Computed values

A freestanding sheet of InSe was studied in LDA, where its mean electron effective mass equals 0.17 m_e.
Within r²SCAN, orthorhombic Li2BiNbO6 [Amm2] (remark: doubtful) is found to have a mean electron effective mass of 0.71 m_e.
rhombohedral Mg2Be2TeSe3 [R3m] was studied in PBEsol, where its mean electron effective mass equals 0.20 m_e.
Within PBEsol+U, cubic BaTiO3 [Pm-3m] (+2% biaxial strain in the (001) plane) is found to have a mean electron effective mass of 0.63 m_e. As measured, BaTiO3 (P4mm) has an electron mass of 6.5 m_e (n-type).
Within PBEsol, trigonal InGa2P2As [P3m1] (under 6 GPa pressure) is found to have a mean electron effective mass of 0.12 m_e.
monoclinic Li4ScNbN4 [P2/m] (uniaxially strained by -1% along [100]) was studied in PBEsol, where its mean electron effective mass equals 0.59 m_e.
R-phase BiFeO3 ((0001) plane strained biaxially by +1.5%, remaining dimensions unchanged) was studied in PBEsol (remark: doubtful), where its mean electron effective mass equals 5.52 m_e.
Within PBEsol, rhombohedral Al5P3Sb2 [R3m] (remark: doubtful: the gap is so narrow that the bands may be inverted) is found to have a mean electron effective mass of 0.34 m_e.
theta-Al2O3 [C2/m] ((001) biaxial strain, ε = -3%) was studied in PBEsol, where its mean electron effective mass equals 0.40 m_e.
RbKNb2O6 [P4/mmm] (-0.8% uniaxial strain along [001]) was studied in PBE, where its mean electron effective mass equals 0.37 m_e.
A sheet of BiSbSeTe2 (+4.5% uniaxial strain in its plane, at right angles to a shortest lattice vector, other dimensions held) was studied in r²SCAN, where its mean electron effective mass equals 0.11 m_e.
Within PBEsol, 24R-ZnS [R3m] (uniaxially strained by +2% along [0001]) is found to have a mean electron effective mass of 0.17 m_e. Experimentally, unstrained ZnS (hexagonal (C6v)) has an electron mass of 0.28 m_e (single crystal).
tetragonal Li2HfWO6 [P4/m] was studied in AM05 (remark: doubtful), where its mean electron effective mass equals 0.65 m_e.
Within LDA, rhombohedral Cs2Tl2Br3F3 [R3m] is found to have a mean electron effective mass of 0.49 m_e.
tetragonal MgZnCl4 [P-4m2] (uniaxially strained by -1% along [110]) was studied in LDA, where its mean electron effective mass equals 0.41 m_e.
Within PBEsol, Ag2CO3 [P21/m] (-1.6% uniaxial strain along [010]) is found to have a mean electron effective mass of 0.82 m_e.
Within PBEsol, orthorhombic Ga3AlAsP2Sb [Aem2] (remark: doubtful) is found to have a mean electron effective mass of 0.15 m_e.
Within PBE, monoclinic ZrGeSi4N8 [Pm] is found to have a mean electron effective mass of 0.66 m_e.
monoclinic Y3Al4N7 [C2/m] was studied in mBJ, where its mean electron effective mass equals 0.45 m_e.
Within PBEsol, monoclinic CaZrTa2O8 [C2] ((100) biaxial strain, ε = -1%) is found to have a mean electron effective mass of 1.13 m_e.
Within LDA, monoclinic CdMnSe2 [Cm] is found to have a mean electron effective mass of 0.15 m_e.
Within PBE, cubic CsPbBr3 [Pm-3m] is found to have a mean electron effective mass of 0.23 m_e.
Within PBE, monoclinic InGa5N6 [Cm] (cell parameters taken from InAl5N6) is found to have a mean electron effective mass of 0.16 m_e.
cubic KPb2O6I [Fm-3m] was studied in r²SCAN, where its mean electron effective mass equals 0.41 m_e.